r²SCAN+U run on V2P3O10 in P21/m finished: electron effective mass = 5.40 mₑ